r²SCAN+D3(BJ) gives Sn2GeSSe5 [No. 8] a density ρ of 5.499 g/cm^3, a mean nearest-neighbour (NN) spacing of 2.551 angstrom, a unit-cell parameter a of 6.439 angstrom, a lattice constant b of 11.18 angstrom, a unit-cell edge length c of 6.184 angstrom and a ∠(a, c) of the conventional cell of 90.67 °.